First-principles data

Q: What does r2SCAN+rVV10 give for orthorhombic Ca2YInSe4 (Cmmm, No. 65)?
A: The density is 4.61 g/cm³, the energy above competing phases is 48 meV/atom and the cohesive energy is 4.67 eV/atom.

Q: What does DFT-r2SCAN give for cubic TiRuTe (F-43m, No. 216)?
A: The density is 8.09 g/cm³ and the energy above competing phases is 40 meV/atom.

Q: What does DFT-PBE give for perovskite KVF3 (Pm-3m)?
A: The density is 3.37 g/cm³, the energy above competing phases is 76 meV/atom and the cohesive energy is 4.58 eV/atom.

Task: estimate the DFT-r2SCAN result for tetragonal Mn5PtSn2 (P4/mmm, No. 123).
Answer: density 8.80 g/cm³, energy above competing phases 20 meV/atom, cohesive energy 3.78 eV/atom and states at Fermi level 0.36 per eV per atom

Q: What does r2SCAN+rVV10 give for monoclinic chlorine monofluoride (P21/c, No. 14)?
A: The density is 2.47 g/cm³, the energy above competing phases is 72 meV/atom and the cohesive energy is 1.59 eV/atom.

Task: estimate the r2SCAN+U result for rhombohedral Mn4O7 (R-3, No. 148).
Answer: density 4.48 g/cm³ and energy above competing phases 29 meV/atom

Measurements on Nb3I8 (β, R-3m) find a density of 6.171 g/cm³ (X-ray density).
Q: What does r2SCAN+D4 give for Nb3I8 (P3m1)?
A: The density is 5.83 g/cm³ and the energy above competing phases is 8 meV/atom.

Task: estimate the DFT-r2SCAN result for orthorhombic NbBeB (Pmma, No. 51).
Answer: density 6.17 g/cm³, energy above competing phases 90 meV/atom, cohesive energy 6.10 eV/atom and states at Fermi level 0.12 per eV per atom

Q: What does r2SCAN+U give for orthorhombic iron(IV) fluoride (Fdd2, No. 43)?
A: The density is 3.64 g/cm³ and the energy above competing phases is 37 meV/atom.

Experimentally, RuAs2 (Pnnm) has a density of 8.25 g/cm³ (anduoite (marcasite type)).
Q: What does DFT-PBE give for anduoite (ruthenium diarsenide)?
A: The density is 8.09 g/cm³, the energy above competing phases is -126 meV/atom and the cohesive energy is 4.61 eV/atom.

Task: estimate the DFT-r2SCAN result for orthorhombic CaMgRhH5 (Imm2, No. 44).
Answer: density 3.47 g/cm³, energy above competing phases 26 meV/atom and cohesive energy 3.12 eV/atom

Q: What does DFT-r2SCAN give for Fe11Co3Sn2 (Pm-3m)?
A: The density is 8.31 g/cm³, the energy above competing phases is 169 meV/atom, the cohesive energy is 4.43 eV/atom and the states at Fermi level is 0.53 per eV per atom.

Measurements on Gd2C3 (I-43d) find a density of 8.02 g/cm³.
Task: estimate the DFT-r2SCAN result for Pu2C3-type gadolinium sesquicarbide.
Answer: density 8.01 g/cm³, cohesive energy 6.52 eV/atom and states at Fermi level 0.13 per eV per atom

Task: estimate the DFT-r2SCAN result for tetragonal Cu5ZnO8 (I-4m2, No. 119).
Answer: density 6.06 g/cm³ and cohesive energy 3.90 eV/atom

Task: estimate the r2SCAN+rVV10 result for orthorhombic Fr2PdBr2Cl2 (Cmmm, No. 65).
Answer: density 4.65 g/cm³ and energy above competing phases 16 meV/atom

Q: What does DFT-PBE give for rhombohedral TiMnFe4Si2 (R-3m, No. 166)?
A: The density is 7.09 g/cm³, the energy above competing phases is 5 meV/atom, the cohesive energy is 5.25 eV/atom and the states at Fermi level is 0.64 per eV per atom.

Q: What does DFT-r2SCAN give for Pr3Ni3Bi4 (I-43d)?
A: The density is 9.87 g/cm³, the energy above competing phases is 80 meV/atom and the states at Fermi level is 0.74 per eV per atom.

Task: estimate the DFT-r2SCAN result for CsAuS (Cmcm) (no spin).
Answer: density 5.89 g/cm³ and cohesive energy 3.27 eV/atom

Task: estimate the DFT-PBE result for orthorhombic Rb2Au3In (Pmma, No. 51).
Answer: density 8.01 g/cm³, energy above competing phases -35 meV/atom, cohesive energy 2.49 eV/atom and states at Fermi level 0.122 per eV per atom

Task: estimate the r2SCAN+rVV10 result for orthorhombic ScSbSe3 (Pnma, No. 62).
Answer: density 5.11 g/cm³, energy above competing phases 5 meV/atom and cohesive energy 4.15 eV/atom

Task: estimate the DFT-r2SCAN result for tetragonal LuFe2B2 (I4/mmm, No. 139).
Answer: density 9.30 g/cm³, energy above competing phases 44 meV/atom, cohesive energy 5.63 eV/atom and states at Fermi level 0.32 per eV per atom

Q: What does rev-vdW-DF2 give for rhombohedral AgAs4O6Br (R3m, No. 160)?
A: The density is 4.59 g/cm³ and the energy above competing phases is 92 meV/atom.

Q: What does DFT-r2SCAN give for tetragonal ErPt2Si2 (P4/nmm, No. 129)?
A: The density is 12.05 g/cm³, the energy above competing phases is -57 meV/atom and the states at Fermi level is 0.42 per eV per atom.

Task: estimate the DFT-r2SCAN result for orthorhombic gadolinium tritelluride (Cmcm, No. 63).
Answer: density 7.17 g/cm³

Task: estimate the DFT-PBE result for NaGd2F7 (P-1).
Answer: density 5.74 g/cm³, energy above competing phases 34 meV/atom and cohesive energy 5.42 eV/atom

Experimentally, BaGe2 (Pnma) has a density of 5.14 g/cm³ (orthorhombic BaSi2 type).
Task: estimate the DFT-r2SCAN result for orthorhombic barium digermanide.
Answer: density 5.11 g/cm³, energy above competing phases -60 meV/atom and cohesive energy 3.90 eV/atom

Q: What does r2SCAN+rVV10 give for monoclinic Cs3Zn4Sb5O18 (C2/m, No. 12)?
A: The density is 4.87 g/cm³ and the cohesive energy is 4.15 eV/atom.

Q: What does DFT-PBE give for orthorhombic caesium metavanadate (Pbcm, No. 57)?
A: The density is 3.39 g/cm³, the energy above competing phases is -41 meV/atom and the cohesive energy is 5.48 eV/atom.

Q: What does r2SCAN+rVV10 give for orthorhombic cesium tin triiodide (Pnma, No. 62)?
A: The density is 4.61 g/cm³, the energy above competing phases is 15 meV/atom and the cohesive energy is 2.78 eV/atom.

Q: What does LAK give for hexagonal KZnP (P-6m2, No. 187)?
A: The density is 3.03 g/cm³.

Task: estimate the DFT-r2SCAN result for rhombohedral Y4MgO4Se3 (R-3m, No. 166).
Answer: density 5.29 g/cm³, energy above competing phases -1 meV/atom and cohesive energy 6.19 eV/atom

Task: estimate the DFT-PBE result for W9Ir9B2 (Pmm2).
Answer: density 19.75 g/cm³, cohesive energy 7.99 eV/atom and states at Fermi level 0.48 per eV per atom